DFT results

r2SCAN+rVV10 predicts that halite-structured AlN with a cation-site Zn occupancy of 8.33% and an anion-site O occupancy of 8.33% (zero external stress, random alloy modelled by one Al₄₄Zn₄N₄₄O₄ SQS) has an effective number of nearest neighbors of Al of 6.0, an average bond length lav of Al of 2.018 Å, an effective number of nearest neighbors of Zn of 5.8, an average bond length lav of Zn of 2.106 Å, an effective number of nearest neighbors of N of 6.0 and an average bond length lav of N of 2.022 Å. rev-vdW-DF2 predicts that the surface reaction BHCl₂_ads → BCl₂_ads + H_ads on single-crystal Mo(110) (remark: this method missed its lab check) has a forward activation barrier from the adsorbed reactant of 0.47 eV and an Ea,app (from the gas-phase reactant) of -1.93 eV. r²SCAN gives Vac_O in tetragonal germanium dioxide (q = +2) (remark: such values missed their lab check) a ΔEB(O 1s) relative to the perfect crystal (initial state, mean of 2 atoms 3.2 Å from the defect centre) of 0.46 eV and an O 1s binding energy shift relative to defect-free bulk in the initial-state approximation (single atom 3.9 Å from the defect centre) of 1.04 eV. rev-vdW-DF2//r2SCAN+rVV10 gives the reaction MoOCl4 → MoOCl3* + Cl* at a full inhibitor layer of butanal (bound by butanal → C4H7O* + ½ H2; 4.0 per nm²), less one molecule per cell, on clean W(110) (slab cell with a surface area of 1.48 nm²) (remark: not checked against measurements; the inhibitors move aside, over an unknown barrier) a ΔEr for forming the adsorbed products from the non-interacting reactants of -3.38 eV. PBEsol predicts that (Zn, Zr)-codoped w-AlN with Zn on 16.7% and Zr on 16.7% of cation sites ((0001) thin film under +3% biaxial strain, one quasirandom Al₃₂Zn₈Zr₈N₄₈ supercell) (remark: not checked against measurements) has an a lattice parameter of 3.322 Å and a lattice constant c of 4.890 Å. PBE0-D3(BJ) predicts that the gas-phase reaction MoI2 → MoI + I has an interatomic distance from molybdenum to the iodine atom of the leaving ligand in the reactant of 2.604 Å, a sum of Wiberg-Mayer bond orders to the leaving ligand of 1.01, a relaxed force constant of the bond that breaks of 169 N/m, a Q_Bader(L), L = leaving ligand, reactant geometry of -0.45 e and a De (frozen fragment geometries) of 278 kJ/mol. CCSD(T)//ωB97X-D3(BJ) predicts that the gas-phase dissociation InMe(iBu) → InMe + iBu (remark: not checked against measurements) has a ΔE_diss(0 K) of 0.95 eV. r²SCAN gives an In atom (with a share of the trapped electrons; neighbours O at 2.08, 2.11 and 2.17 Å; nearest metal In at 2.69 Å; 2.64 Å from the defect) at an O vacancy holding one H (charge -1; as H on metal; the missing O was bonded to 3 In; nearest metals In at 2.1 Å, In at 2.2 Å, In at 2.3 Å, In at 2.6 Å and In at 3.6 Å) in amorphous multicomponent oxide with In, Ga and Zn cations in a mole ratio of 10:1:1 (remark: such values missed their lab check, which had only other elements; a learned potential made the glass; it may ionize in a larger cell; metals trap two of the electrons, and in HSE06 such forms are almost never as stable as charge +1) a nuclear quadrupole interaction constant C_Q(¹¹⁵In) of 95 MHz and a quadrupolar asymmetry of 0.33. r²SCAN gives an N dangling bond (backed by three Ga) near the interface of Al2SiO5 on GaN(0001) (1.0 Å into the GaN from interface 2, the N face, (000-1), of GaN against Al2SiO5, total charge 0, reaction: N• + H2 → N-H + H) (remark: one path at one site in one model; not checked against measurements) an Ea (forward) of 0.22 eV, a backward barrier of 0.57 eV and an energy difference between final and initial states, E_f − Ei of -0.35 eV. TASK on r2SCAN geometries predicts that B-doped Ge (Fd-3m, 8.1×10²⁰ cm⁻³, 1.85 at.% substitutional B) (periodic neutral impurities, r2SCAN lattice of the undoped host, spin-orbit coupling neglected, conduction band minimum taken at the L point) (remark: not checked against measurements) has a Fermi level position below the valence band maximum of 0.394 eV and a CBM position above EF of 1.135 eV. DD-PBE0 gives interstitial O₂ in a-InGaZnO₄ (cooling rate 3 K/ps) (averaged over sites bordering voids, Fermi level at the bottom of the conduction band, O₂ gas as reference) (remark: a learned potential made the glass; not checked against measurements, and a related check on crystals missed; without dispersion) a formation energy in charge state 0 of 1.12 eV, a formation energy in charge state -1 of 0.06 eV and a formation energy in charge state -2 of -0.77 eV. PBE0-D3(BJ)//ωB97X-D3(BJ) gives the gas-phase dissociative electron attachment e⁻ + HfCl2(OMe)2 → HfCl(OMe)2⁻ + Cl (remark: not checked against measurements) a thermodynamic threshold energy at 0 K of 4.74 eV. HSE06 on r2SCAN geometries predicts that an O atom (bonded to 3 In and 1 Ga; 3.74 Å from the defect) at an O vacancy (charge +2; the missing O was bonded to 2 In and 1 Zn; nearest metals In at 2.3 Å, In at 2.4 Å, Zn at 2.8 Å, In at 2.8 Å and In at 3.1 Å) in amorphous multicomponent oxide with In, Ga and Zn cations in a mole ratio of 2:1:2 (remark: such values missed their lab check; a learned potential made the glass) has a ¹⁷O NMR quadrupolar coupling parameter C_Q of -2.44 MHz. r2SCAN+rVV10 on rescaled r2SCAN geometries predicts that F trapped at a vacancy of C in TaC (space group Fm-3m) (F next to 6 Ta and 12 C) (remark: not checked against measurements) has an interstitial F–vacancy binding energy without zero-point correction (positive = attractive) of 4.87 eV and an energy released when the vacancy captures an interstitial F atom (positive if exothermic, with r²SCAN zero-point correction) of 4.90 eV. PBE0-D3(BJ)//ωB97X-D3(BJ) gives the gas-phase dissociative ionization e⁻ + YMe2(OH) → YMe(OH) + CH3⁺ + 2 e⁻ (remark: not checked against measurements) a thermodynamic threshold energy at 0 K of 12.63 eV. PBEsol on rescaled r2SCAN geometries gives a free-standing 1.02 nm thick (100) film of scandium trialuminide (Al₃Sc) (space group Pm3̄m) (5 atomic planes, Al termination on each side, ordered H adsorption on the top surface at 6 atoms nm⁻², [011] transport at 300 K) (remark: not checked against measurements) a width-normalised Sharvin conductance GSh/W of 7.84 G₀/nm, a ballistic conductance per unit cross-sectional area of 0.596 ×10¹⁵ S/m², a ballistic conductance per unit area normalised by its bulk value of 1.03, a conductivity relative to bulk at the same constant relaxation time of 0.815 and a ballistic conductance relative to the clean film along the same crystal direction of 1.15. ωB97X-D3(BJ) gives the gas-phase reaction Mo(CO)5 + Si(OH)(OSiH3)3 → MoH(OSi(OSiH3)3)(CO)5 (second reactant: a molecular model of a lone silanol; surface modeled: silica) (remark: the product's new H bridges the metal and a ligand's carbon) an entropy change of the reaction at 298 K and 1 bar of -194.1 J/(mol K) and a ΔZPVE from reactants to products of -3.7 kJ/mol. B2GP-PLYP-D3(BJ)//ωB97X-D3(BJ) gives the gas-phase EI fragmentation pathway W(CO)₅(OH₂) + e⁻ → [W(CO)₅]⁺ + H₂O + 2e⁻ (remark: not checked against measurements) a thermodynamic threshold energy at 0 K of 9.36 eV. PBEsol predicts that A15 Mo₃Ge (remark: not checked against measurements) has a λe-ph of 0.461, an electron–phonon transport coupling parameter of 0.443 and a logarithmic mean phonon energy, ω_log of 22.7 meV. When Mo3Ge (Pm-3n) is measured, the electron–phonon coupling constant is 0.46 (A15, by McMillan's formula, disordered sample, residual resistivity about 45 uohm cm, mu*=0.1). LDA gives Y-doped polar orthorhombic ZrO₂ (Pca2₁) with Y on 6.25% of cation sites, compensating vacancies on 1.56% of O sites, and the dopants filling adjacent cation planes normal to b in turn (no applied stress, Zr₃₀Y₂O₆₃ model cell, single-domain crystal, axis convention: 1 the longest axis, 3 parallel to P on the fluorite-referenced branch) (remark: not checked against measurements) a piezoelectric coefficient d33 of -4.1 pm/V, a piezoelectric coefficient d31 of 0.6 pm/V, a piezoelectric coefficient d32 of -3.6 pm/V, a piezoelectric coefficient d15 of -1.3 pm/V, a piezoelectric coefficient d24 of 9.6 pm/V and an effective piezoelectric coefficient d33,f of a clamped film along c of -5.17 pm/V. one-shot HSE06 on r2SCAN+rVV10 orbitals and geometries predicts that a free-standing (110) slab of tetragonal (P42/nmc) Hf₀.₅Zr₀.₅O₂ with 6 cation layers (indexed on a 3.6 × 3.6 × 5.2 Å cell, Hf and Zr in alternate planes, 1×2 cell, bare, held to its symmetry) (remark: not checked against measurements; keeps its phase only while its symmetry is held) has a surface energy σ (mean of both faces) of 1.7 J/m² and a ΔE vs. bulk monoclinic (P21/c) of 587.6 meV per cation. HSE06-D3//r2SCAN+rVV10 gives adsorbed (CH3)3Ga on a bare Cu₂O(111) surface (coverage 0.81 per nm², reacted: split into GaC2H6 (on O) and CH3O (with O from the surface, unbound), 1 Ga-C bond opened) (remark: not checked against measurements; other products may be lower) an E_ads for reactive adsorption from the gas phase (negative if exothermic) of -2.47 eV. PBEsol predicts that the band of the Si-O stretch of O bonded to Mo and Si (mixed with the symmetric Mo-O stretch of O bonded to Mo and Si; one mode per cell) at the reacting site after the step O-H* + O-MoCl4* → (O)2MoCl3* + HCl (earlier: MoCl5 binds at O-H and loses Cl as HCl) on amorphous SiO2 with 4.1 OH per nm² (1.5 nm² cell) (remark: not checked against measurements; one small patch, and a learned potential made the glass; the product may have lower forms) has an IR intensity per cell with the field normal to the surface of 470 km/mol. r2SCAN + transition-state theory with a kT/h prefactor gives a Si₂Ge≡Ge• centre near the SiO₂/relaxed Si₀.₅Ge₀.₅(001) interface (0.9 Å into the Si0.5Ge0.5 from interface 1, total charge +1, reaction: Ge-H + H in a bond of the channel → bare Ge + H2) (remark: one path at one site in one model; the same calculation in HSE06 missed its lab check) a log10(k_forward [s⁻¹]), ZPE included, at 125 °C of 2.5 and a log10(k_forward [s⁻¹]), ZPE included, at 400 °C of 7.0. r2SCAN+rVV10 predicts that sphalerite-structure GaN:(Zn,Zr) with 25 at.% Zn and 25 at.% Zr relative to all cations (zero external stress, random alloy modelled by one Ga₂₄Zn₁₂Zr₁₂N₄₈ SQS) has an effective number of nearest neighbors of Ga of 3.9, an average bond length lav of Ga of 1.957 Å, an effective number of nearest neighbors of Zr of 4.0, an average bond length lav of Zr of 2.064 Å, an effective number of nearest neighbors of Zn of 3.9 and an average bond length lav of Zn of 2.040 Å. RPBE//rev-vdW-DF2 predicts that *Ta(CH₃)₂ → *Ta(CH₂)(CH₃) + *H on TaSi₂(101̄2) (Si-terminated) (remark: this method puts whole depositions too far uphill) has a reaction energy at infinite separation of the adsorbed species of -0.27 eV. r2SCAN-D4//ωB97X-D3(BJ) gives gaseous Fe(iPr-amd) (name: (N,N'-diisopropylacetamidinato)iron) (remark: the quartet is spin-contaminated, so the true gap may differ much; a ground state's spin is unsure) an electronic energy of the quartet relative to the sextet of 0.22 eV. CCSD(T)//ωB97X-D3(BJ) predicts that the dissociative attachment of a free electron to SiOCl₂ (gas phase, products SiOCl⁻ and Cl) (remark: not checked against measurements) has a thermodynamic threshold energy at 0 K of 1.14 eV. r²SCAN predicts that an O atom (bonded to 4 Zn; 3.26 Å from the defect) at an O vacancy holding one H (charge +1; as H on metal; the missing O was bonded to 4 Zn; nearest metals Zn at 1.8 Å, Zn at 1.9 Å, Zn at 1.9 Å, Zn at 2.7 Å and Ga at 3.8 Å) in amorphous GaZnO_x (Ga/Zn = 1/5) (remark: such values missed their lab check; a learned potential made the glass) has a ¹⁷O NMR quadrupolar coupling parameter C_Q of 5.14 MHz and a quadrupolar asymmetry of 0.44. scalar-relativistic Hartree-Fock predicts that an isolated pair of neutral Sb and La atoms (lowest electronic state found, relative to the separate atoms) (remark: not checked against measurements) has an interatomic potential energy U(r) at r = 0.35 Å of 10271.2 eV, an interatomic potential energy U(r) at r = 0.4 Å of 7160.8 eV, an interatomic potential energy U(r) at r = 0.45 Å of 5128.2 eV, an interatomic potential energy U(r) at r = 0.5 Å of 3760.5 eV, an interatomic potential energy U(r) at r = 0.6 Å of 2075.0 eV and an interatomic potential energy U(r) at r = 0.7 Å of 1249.7 eV. r²SCAN predicts that the hcp Ru (112̄3)[11̄00] symmetrical tilt grain boundary containing C (1.21 solute atoms/nm²) (remark: this method missed its lab check) has a lowest segregation energy E_seg,min with respect to the most stable solute site in bulk Ru (negative if bound) of -1.21 eV. LAK on r2SCAN geometries gives a Zn atom (bonded to 4 O; 2.70 Å from the defect) at interstitial H (charge -1; as a hydroxyl; nearest metals In at 2.6 Å, Zn at 2.6 Å, In at 2.7 Å, Zn at 2.7 Å and In at 2.8 Å) in amorphous multicomponent oxide with In, Ga and Zn cations in a mole ratio of 5:1:6 (remark: such values missed their lab check; a learned potential made the glass; the structure isn't a minimum in HSE06; it may ionize in a larger cell; metals trap two of the electrons, and in HSE06 such forms are almost never as stable as charge +1) a ⁶⁷Zn NMR quadrupolar coupling parameter C_Q of 40.5 MHz.